First-principles data

Ga2AlAsSb2 (Pm), Si substituting for Ga (site 3 of 4), 1 in 8 by r2SCAN meta-GGA → lattice parameter along the a axis 7.370 Å, cell parameter along the b axis 4.252 Å, length of lattice vector c 10.33 Å, ⟨dNN⟩ (dopant site, 4-fold coordination) 2.548 Å, lattice volume change on a per-atom basis 0.382 %
Mg9La17Y (I4mm) by r2SCAN meta-GGA → lattice parameter along the a axis 12.01 Å, length of lattice vector c 12.40 Å